First-principles data

crystal & space group & case & theory & remark & result & measured \\
\hline
Cu1 Hg1 In1 S4 Si1 & No. 82 & - & HISS & - & volume per atom 22 Å3/atom & - \\
HfVS2Se2 & C2/m & - & MS-B86bl & - & D(E) averaged from about 0.2 eV below to about 0.2 eV above EF 0.311 states/eV per atom; spin polarization ratio near the Fermi energy 71.89 %; largest atomic spin magnetic moment 1.363 μ_B & - \\
Nb3 Ta2 Zr1 & No. 123 & - & r2SCAN meta-GGA & - & ρλ along the c-axis 9.410 10⁻¹⁶ Ω m² & - \\
Ga1 Hf3 In2 Ru6 & No. 71 & - & PBEsol+DMFT & - & maximum PM-phase persistent d-shell moment 0.138 μ_B; largest instantaneous d-shell magnetic moment 1.459 μ_B; quasiparticle mass enhancement factor m*/mb 1.145 & - \\
Au2 Cu1 Ni1 Sn2 & No. 71 & +2.25% uniaxial strain along [001] & r2SCAN meta-GGA & - & distance from Ni to its farthest first-shell neighbor 2.860 angstrom; average strain perpendicular to the loading direction -0.846 % & - \\
CsCuO2 & Cmcm & - & r2SCAN meta-GGA & - & softest optical mode frequency at q = 0 (negative if unstable) 54.52 cm-1; mean phonon thermal conductivity κph at a temperature of 300 K 4.945 W m-1 K-1; orientation-averaged phonon thermal conductivity at 300 K for isotopically pure material 4.998 W m-1 K-1 & - \\
LiNbO3-type MgTiO3 & - & - & LDA+U & - & calculated energy gap 3.9 eV & MgTiO3 (R-3): band gap 3.7 eV (298 K) \\
Cu2 Ga1 Ti1 & No. 123 & - & DFT-LDA & - & incompressibility 156 GPa & - \\
Hg4 Mg1 Se4 Te2 Zn1 & No. 21 & - & HSE06 hybrid DFT & - & volume per atom 30 Å3/atom & - \\
C1 Si3 & No. 44 & -3% biaxial strain in the (001) plane & r2SCAN meta-GGA & - & softest optical mode frequency at q = 0 (negative if unstable) 75.41 cm-1 & - \\
Gd3 O1 Sc1 & No. 221 & +1.2% biaxial strain in the (001) plane & DFT (PBEsol) & not the ground state & volume per atom 23 Å3/atom & - \\
Fe2Al & I4/mmm & - & LDA (VWN) & - & D(E) averaged from about 0.4 eV below to about 0.4 eV above EF 1.096 states/eV per atom; spin polarization ratio near the Fermi energy 20.39 %; largest atomic spin magnetic moment 1.683 μ_B & - \\
SnSi3 & P-6m2 & - & DFT (PBEsol) & - & softest optical mode frequency at q = 0 (negative if unstable) 46.65 cm-1; mean phonon thermal conductivity κph at a temperature of 300 K 31.95 W m-1 K-1; lattice contribution to the thermal conductivity normal to the c axis at 300 K 38.38 W m-1 K-1; κL along the c axis at 300 K 19.10 W m-1 K-1; orientation-averaged phonon thermal conductivity at 300 K for isotopically pure material 34.66 W m-1 K-1 & - \\
Mg1 Pt7 & No. 225 & - & HISS & - & calculated energy gap 0.0 eV & - \\
In1 Ir1 Li1 Nb1 & No. 216 & - & DFT (PBEsol) & - & me* 0.32 mₑ & - \\
F5 W1 & No. 15 & +2.4% biaxial strain in the (001) plane & r2SCAN+rVV10 & - & distance from W to its farthest first-shell neighbor 1.980 angstrom; out-of-plane strain normal to (001) -0.340 % & - \\